Computed values

When SmPtNiSi2 (I4mm) is calculated with DFT-PBEsol, the density of states within about 0.2 eV of the Fermi energy is 1.961 states/eV per atom, the near-EF spin polarization is 79.66 % and the largest on-site spin moment is 5.320 μB.
We ran PET-OMat-S (machine-learned potential) on VTaC2 (P4/mmm, no. 123) and found that its frequency of the lowest Γ-point optical mode (negative values denote imaginary frequencies) is 200.0 cm-1.
We ran MACE-MPA-0 (machine-learned potential) on CuAlSn2O6 (R3, no. 146) and found that its Hill-averaged shear modulus GH is 64.78 GPa, its Hill Young's modulus EH is 171.9 GPa, its single-crystal elastic constant C11 is 294.9 GPa, its single-crystal elastic constant C12 is 151.8 GPa, its single-crystal elastic constant C13 is 99.02 GPa and its single-crystal elastic constant C33 is 228.6 GPa.
We ran vdW-DF-cx on CrFe3O6 (R3, no. 146) and found that its density of states within about 0.2 eV of the Fermi energy is 0.629 states/eV per atom, its near-EF spin polarization is -7.88 % and its largest on-site spin moment is 3.615 μB.
When PbYGaO4 (I4mm, no. 107) is calculated with MACE-MPA-0+D3(BJ) (machine-learned potential), the Hill-averaged shear modulus GH is 63.49 GPa, the Hill Young's modulus EH is 165.1 GPa, the single-crystal elastic constant C11 is 231.5 GPa, the single-crystal elastic constant C12 is 92.20 GPa, the single-crystal elastic constant C13 is 114.4 GPa and the single-crystal elastic constant C33 is 153.4 GPa.
We ran vdW-DF-cx on ZnSnO2 (P4mm, no. 99) and found that its volume per atom is 16.4 Å³/atom.
We ran DFT (LDA) on InGa3Se2S2 (P3m1, no. 156) and found that its hole effective mass (harmonic mean over directions) is 0.222 m0.
We ran GW (G₀W₀@PBE) on GaAlAs2 (P3m1, no. 156) and found that its theoretical lowest direct band-gap energy E_dir is 1.306 eV.
We ran r2SCAN+rVV10 on RbKAl2Cl8 (Cmmm, no. 65) and found that its volume per atom is 25.8 Å³/atom.
When Al2SeS (Pmn21, no. 31) is calculated with DFT-HSE06, the theoretical VBM–CBM gap is 2.46 eV.
When an isolated sheet of Mo3Se5S (-0.75% biaxial strain in its plane) is calculated with DFT-PBE, the E_strain is 1.771 meV/atom and the mean normal membrane stress (tension positive) is -1.069 N/m.
When Ag4In2SnSb (Pmm2, no. 25) is calculated with DFT-PBE, the volume per atom is 22.7 Å³/atom.